Calculated properties

crystal, case, functional, remark, result
zinc-blende Si₀.₅Ge₀.₅, "silicon-site gold, an ordered alloy, charge -1, atom: Ge with 3 Si at 2.35 to 2.39 Å and 1 Au at 2.44 Å, 2.4 Å from the defect", r²SCAN, the ground state's spin is unsure, ground-state q_Bader(Ge) -0.14 e; shift in the QTAIM atomic charge of Ge from its value in the defect-free crystal 0.21 e
extra Ge atom in porous organosilicate dielectric (SiCOH) with 2 CH3 : 3 Si, "charge 0, mean over cells' lowest sites", r²SCAN, the glass is a bond-switching model, Bader charge on the Ge atom 1.25 e; total spin moment of the cell 0.0 μ_B